Calculations on the recoil ejection of SiI from the surface of Si(100)-(2×1), with one H on each dimer atom, then modified (H replaced by I: 1.7 per nm²) (kick along the outward normal to the group SiI as a whole, which has 3 Si-Si bonds to the surface and whose Si lies 2.28 Å below the highest atom, 1.18 nm² cell at 0 K, one trajectory after a recoil of 31.24 eV, the departing fragment being the kicked atoms with any ligands that hung on them, less any that have broken away) with r2SCAN molecular dynamics yield a local magnetic moment of the ejected fragment (atomic spheres) at 8.52 fs of 0.00 μB, a local magnetic moment of the ejected fragment (atomic spheres) at 17.23 fs of 0.00 μB, a local magnetic moment of the ejected fragment (atomic spheres) at 26.05 fs of 0.00 μB, a local magnetic moment of the ejected fragment (atomic spheres) at 34.98 fs of 0.00 μB, a local magnetic moment of the ejected fragment (atomic spheres) at 44.05 fs of 0.00 μB and a local magnetic moment of the ejected fragment (atomic spheres) at 53.26 fs of 0.00 μB.
Calculations on the recoil ejection of HfF from the surface of surface of amorphous HfO2, initially bare, with 0.8 HF per nm² added (E_recoil = 27.29 eV applied to HfF as a whole along the outward surface normal, 5 Hf-O surface bonds, Hf 2.00 Å below the topmost atom, 1.19 nm² cell, 0 K, single trajectory, desorbing fragment = kicked atoms and any ligands dragged along, minus those lost) with r2SCAN molecular dynamics (remark: a learned potential made the glass) yield a local magnetic moment of the ejected fragment (atomic spheres) at 220.3 fs of 0.00 μB, a local magnetic moment of the ejected fragment (atomic spheres) at 245.8 fs of 0.02 μB and a local magnetic moment of the ejected fragment (atomic spheres) at 272.8 fs of 0.06 μB.
Calculations on the recoil ejection of AlCl from the surface of Cl-modified Al(110) (13.3 Cl nm⁻² added to the bare surface) (kick along the outward normal to the group fragment of 1 Al and 1 Cl as a whole with ligands that it shared with its neighbours, which has 6 Al-Al and 1 Cl-Al bonds to the surface and whose Al lies 5.69 Å below the highest atom, 0.90 nm² cell at 0 K, one trajectory after a recoil of 6.039 eV, the departing fragment being the kicked atoms with any ligands that hung on them, less any that have broken away) with r2SCAN molecular dynamics (remark: may be off, as the trajectory didn't conserve energy well) yield a local magnetic moment of the ejected fragment (atomic spheres) at 1067.74 fs of 0.00 μB, a local magnetic moment of the ejected fragment (atomic spheres) at 1098.91 fs of 0.00 μB and a local magnetic moment of the ejected fragment (atomic spheres) at 1145.66 fs of 0.00 μB.